First-principles data

Q: What does PET-OMat-S (machine-learned potential) give for Cu3WAs2 (P-4m2)?
A: The bulk modulus K is 130 GPa.